With GGA-PBE, we obtain for Ca₃MoN₄ in I4̄2m, #121 a formation energy of -0.94 eV per atom.
Calculations on InTeI in Pmn2₁, #31 with HSE yield a calculated least direct gap of 2.31 eV.
With r²SCAN, we obtain for ScRu2C2 in P-3m1 a density of 7.53 g/cm³, an energy above competing phases of 61 meV/atom, a cohesive energy of 6.62 eV/atom and a states at Fermi level of 0.57 per eV per atom.
With HSE, we obtain for RbLaO₂ in R3̄m, #166 a calculated least direct gap of 4.83 eV.
Calculations on strontium lutetium oxide in Cmcm, #63 with r2SCANh yield a formation energy of -3.61 eV per atom.
Calculations on Ac2NiMnO6 in I4/m (transition: Curie) with r2SCAN+U fit to orders, Monte Carlo yield a Curie temperature by the fit to orders of 321 K.
Calculations on Li₇CuO₅(O₂)₃ in Cm, #8 with GGA-PBE yield a largest atomic moment of 0.33 μB, a magnetisation of 0.06 T, a size of the spin polarisation at Fermi level of 27 % and a lead of parallel spins over the best other order of 0.0 meV per magnetic atom.
Calculations on Tl₂SiP₂ in Ibam, #72 with r²SCAN yield a calculated band gap of 0.00 eV.
Calculations on ScTaNi₂Sn₂ in P4̄m2, #115 with r²SCAN yield a net magnetic moment of 0.00 μB per atom.
With HSE, we obtain for lutetium orthoaluminate in C2/m, #12 a calculated least direct gap of 5.83 eV and a density of 6.69 g/cm³. As measured, LuAlO3 (perovskite, Pnma) has a density of 8.34 g/cm³ (single crystal).
With r2SCAN+U, we obtain for LuFeF₆ in Fm3̄m, #225 a density of 4.27 g/cm³ and an energy above competing phases of 46 meV/atom.
With r²SCAN, we obtain for Pd5PtSn3 in P63/mcm a formation energy of -0.47 eV per atom.